Computed values

[r2SCAN on HSE06 geometries] A-type La₂O₃, copper substitutional on lanthanum (Cu(La)), charge +2, spin 1, about C1 symmetry, nucleus: La with 7 O at 2.33 to 2.78 Å, 2.78 Å from the atom with the most spin, mean of 2 alike (remark: a lower, rearranged state exists; the isotropic part lacks core polarization): isotropic part of the ¹³⁹La hyperfine tensor = -7.36 MHz, axial component T of the ¹³⁹La A-tensor (A∥ = a_iso + 2T) = -0.64 MHz